{"compound": "η-Ti3N2", "method": "r²SCAN", "superconducting temperature at other mu star (0.10) [K]": 0.46, "superconducting temperature at other mu star (0.16) [K]": 0.00}
{"compound": "K3Ta3O6(BO3)2", "space_group": "P-62m", "method": "r²SCAN", "mean on site force constant (K) [N/m]": 42, "mean on site force constant (Ta) [N/m]": 501, "mean on site force constant (B) [N/m]": 614, "mean on site force constant (O) [N/m]": 281}